Computed values

Calculations on Pb<sub>3</sub>CdS<sub>4</sub> in No. 221 with BLYP yield an average DOS within approximately ±0.4 eV of the Fermi level of 0.186 states/eV per atom.
Calculations on F substituting for C (site 2 of 2) in Ti4C3S in P63/mmc (16.7% F) with vdW-DF3-opt2 yield an average DOS within approximately ±0.4 eV of the Fermi level of 0.434 states/eV per atom.
With TASK, we obtain for a neutral nickel self-interstitial (Ni<sub>i</sub>) in BaNbNiAs<sub>2</sub> in No. 119 (25-atom cell) an average DOS within approximately ±0.4 eV of the Fermi level of 0.382 states/eV per atom.
With r2SCAN+D4, we obtain for tellurium incorporated on the selenium sublattice (Te<sub>Se</sub>) in La<sub>3</sub>BiSe<sub>2</sub> in No. 164 (1 in 8) an average DOS within approximately ±0.4 eV of the Fermi level of 0.497 states/eV per atom.
Calculations on a neutral aluminum-on-silver antisite (Al<sub>Ag</sub>) in AgCu<sub>2</sub>Al<sub>2</sub> in No. 127 (40-atom cell) with GGA-PBEsol yield an average DOS within approximately ±0.4 eV of the Fermi level of 0.297 states/eV per atom.
With r2SCAN+rVV10+SOC, we obtain for Zr<sub>3</sub>Ni<sub>4</sub>Si<sub>4</sub> in No. 71 an average DOS within approximately ±0.4 eV of the Fermi level of 0.379 states/eV per atom.
With GGA-PBEsol, we obtain for the neutral platinum vacancy (V<sub>Pt</sub>) in CaPt<sub>4</sub>Si<sub>2</sub> in No. 136 (28-atom cell) an average DOS within approximately ±0.4 eV of the Fermi level of 0.398 states/eV per atom.
Calculations on Ta2WGe6 in C222 with DFT-LDA yield an average DOS within approximately ±0.4 eV of the Fermi level of 0.334 states/eV per atom.
Calculations on Cr3Si-type Nb<sub>3</sub>Al with GGA-PBEsol yield an average DOS within approximately ±0.4 eV of the Fermi level of 1.282 states/eV per atom.
With rev-vdW-DF2, we obtain for Nb<sub>2</sub>W<sub>2</sub>S<sub>5</sub>Se<sub>3</sub> in No. 6 an average DOS within approximately ±0.4 eV of the Fermi level of 0.512 states/eV per atom.
With r2SCAN+D3(BJ)-ATM+SOC, we obtain for Ba<sub>3</sub>Au<sub>4</sub> in No. 148 an average DOS within approximately ±0.4 eV of the Fermi level of 0.547 states/eV per atom.
With HSE, we obtain for Pt<sub>2</sub>ZnAu in No. 15 an average DOS within approximately ±0.4 eV of the Fermi level of 0.325 states/eV per atom, a shear modulus (VRH average) of 35.58 GPa, a Hill Young's modulus E<sub>H</sub> of 100.4 GPa, a maximum zone-centre phonon frequency ω<sub>max</sub> of the modelled cell of 177.3 cm^-1, an E<sub>mix</sub> (ref. PtZn and PtAu, both Pmmn) of -26.74 meV atom⁻¹ and a Poisson's ratio (Voigt–Reuss–Hill average) of 0.411.
With r2SCAN+SOC, we obtain for neutral nitrogen at an interstitial site (N<sub>i</sub>) in Pd<sub>4</sub>GaAl<sub>3</sub> in No. 146 (32-atom cell) an average DOS within approximately ±0.4 eV of the Fermi level of 0.223 states/eV per atom.
Calculations on Zr<sub>2</sub>PdAl in No. 123 with v2-sregTM yield an average DOS within approximately ±0.4 eV of the Fermi level of 0.766 states/eV per atom.
With r²SCAN, we obtain for the neutral molybdenum vacancy (V<sub>Mo</sub>) in MoRh<sub>7</sub> in No. 225 (32-atom cell) an average DOS within approximately ±0.4 eV of the Fermi level of 1.075 states/eV per atom.
Calculations on Sc<sub>10</sub>Ge<sub>4</sub>N<sub>3</sub> in No. 139 with HSEsol yield an average DOS within approximately ±0.4 eV of the Fermi level of 0.493 states/eV per atom.
Calculations on In<sub>2</sub>FeRuGa<sub>2</sub> in No. 38 with r²SCAN yield an average DOS within approximately ±0.4 eV of the Fermi level of 0.623 states/eV per atom, a spin polarization ratio near the Fermi energy of -23.10 % and a largest local magnetic moment (spin contribution) of 2.135 Bohr magnetons.
Calculations on sulfur incorporated on the phosphorus sublattice (S<sub>P</sub>) (9-fold site) in YbRh<sub>6</sub>P<sub>4</sub> in No. 143 (1 in 12) with BEEF-vdW yield an average DOS within approximately ±0.4 eV of the Fermi level of 0.460 states/eV per atom.
Calculations on indium incorporated on the tantalum sublattice (In<sub>Ta</sub>) in CuAl2-type Ta<sub>2</sub>Ni in No. 140 (1 in 16) with r²SCAN yield an average DOS within approximately ±0.4 eV of the Fermi level of 0.830 states/eV per atom.
Calculations on gold incorporated on the platinum sublattice (Au<sub>Pt</sub>) (site 2 of 3) in V<sub>4</sub>MoPt<sub>5</sub> in No. 123 (20% Au) with r²SCAN yield an average DOS within approximately ±0.4 eV of the Fermi level of 0.792 states/eV per atom.
With WC, we obtain for Ti<sub>5</sub>Ru<sub>4</sub>Zn in No. 123 an average DOS within approximately ±0.4 eV of the Fermi level of 0.378 states/eV per atom.
With rev-vdW-DF2, we obtain for neutral helium at an interstitial site (He<sub>i</sub>) in CrAl<sub>7</sub> in No. 225 (32-atom cell) an average DOS within approximately ±0.4 eV of the Fermi level of 0.490 states/eV per atom, a spin polarization ratio near the Fermi energy of 0.65 %, a net spin magnetic moment per cell of 6.5 Bohr magnetons and a largest local magnetic moment (spin contribution) of 2.489 Bohr magnetons.
With r²SCAN, we obtain for ZrTi<sub>2</sub>Te<sub>6</sub> in No. 162 an average DOS within approximately ±0.4 eV of the Fermi level of 0.416 states/eV per atom.
Calculations on zinc incorporated on the aluminum sublattice (Zn<sub>Al</sub>) in In<sub>2</sub>AlSb<sub>3</sub> in No. 1 (1 in 6) with r²SCAN yield an average DOS within approximately ±0.4 eV of the Fermi level of 0.374 states/eV per atom.
With r2SCAN-L, we obtain for Nb substituting for V (13-fold site) in V2P in Pnma (6.25% Nb) an average DOS within approximately ±0.4 eV of the Fermi level of 0.800 states/eV per atom.
Calculations on copper incorporated on the nickel sublattice (Cu<sub>Ni</sub>) in Zr<sub>3</sub>Ni in No. 63 (1 in 6) with BEEF-vdW yield an average DOS within approximately ±0.4 eV of the Fermi level of 1.123 states/eV per atom.
Calculations on LaGe<sub>5</sub> in No. 71 with GGA-PBEsol yield an average DOS within approximately ±0.4 eV of the Fermi level of 0.420 states/eV per atom.
With AM05, we obtain for Ba<sub>2</sub>Mg<sub>6</sub>Sn<sub>3</sub> in No. 157 an average DOS within approximately ±0.4 eV of the Fermi level of 0.382 states/eV per atom.
Calculations on a neutral cobalt-on-copper antisite (Co<sub>Cu</sub>) in ScCoCuSn in No. 216 (32-atom cell) with HSE (remark: doubtful: the cells may differ in a second way, such as a distortion that only some of them made, so their differences needn't come from the stated change) yield an average DOS within approximately ±0.4 eV of the Fermi level of 0.258 states/eV per atom.
Calculations on a neutral Sc-on-Ba antisite in BaScP in P4/nmm (24-atom cell) with GGA-PBEsol yield an average DOS within approximately ±0.4 eV of the Fermi level of 1.062 states/eV per atom.
With r2SCAN+D3(BJ), we obtain for the neutral tungsten vacancy (Vac<sub>W</sub>) (next to 5 S and 1 Se) in W<sub>2</sub>V<sub>2</sub>S<sub>7</sub>Se in No. 8 (24-atom cell) an average DOS within approximately ±0.4 eV of the Fermi level of 0.292 states/eV per atom, a spin polarization ratio near the Fermi energy of -31.10 %, a net spin magnetic moment per cell of 3.888 Bohr magnetons and a largest local magnetic moment (spin contribution) of 0.961 Bohr magnetons.
Calculations on CaY<sub>2</sub>Au<sub>2</sub>CuIn<sub>3</sub> in No. 8 with SOGGA11 yield an average DOS within approximately ±0.4 eV of the Fermi level of 0.465 states/eV per atom.